AlP, (110) film, about 10 Å thick, with Sb for the outermost P | PBE | work function: 4.3 eV
rhombohedral GaTiCl6 [R3, #146], atomically thin sheet, layer count 1 | rVV10 | electron affinity: 5.4 eV
monoclinic Ti2SiGe [Pm, #6], As substituting for Si (site 1 of 4), sublattice concentration 1/8 | PBEsol | lattice parameter a: 7.466 Å | b: 3.632 Å | unit-cell edge length c: 8.908 Å | doped-site bond distance d_avg, averaged over the 12 nearest neighbours: 2.806 Å | relative change in mean atomic volume: 0.731 %
cubic palladium ditelluride(0 0 1) [Pa-3, #205], d_slab = 10.2 Å | PBEsol (remark: doubtful: it includes the strain energy of another functional's geometry) | surface energy γ: 0.5 J/m2
delafossite CoPdO2(11-20) [R-3m, #166], d_slab = 8.6 Å | PBEsol | DOS near EF (about ±0.2 eV): 0.620 states/eV per atom
tetragonal zirconium nitride [I4/mmm, #139], C substituting for N, biaxial ε∥ = -0.75% on (001), 12.5% C | LDA | DOS near EF (about ±0.4 eV): 0.307 states/eV per atom
rhombohedral AlGaPAs [R3m, #160], neutral native P interstitial, 28-atom supercell, elemental reference states | SevenNet-0+D3(BJ) (machine-learned potential) | defect formation energy: 2.1 eV
orthorhombic Nb2TaCN2(0 0 1) [Immm, #71], d_slab = 9.4 Å | PET-OMat-S (machine-learned potential) | surface energy γ: 1.4 J/m2
NbW2 [I4/mmm], neutral O interstitial, 27-atom cell | PBE | greatest distance moved by any host atom: 0.308 Å
zinc selenide | HSE06@PBE | calculated lowest direct band-gap energy E_dir: 2.371 eV [experiment: band gap 2.7 eV (zincblende, 298 K)]
Zn3Nb, thin film exposing the (111) face, thickness ~9 Å, Ir replacing the outermost Zn atoms | LDA | calculated electronic band gap: 0.0 eV
Hf2CoCuGe2 [R3m], (11-20) surface, 4.1 Å film | PBEsol | calculated lowest direct band-gap energy E_dir: 0.204 eV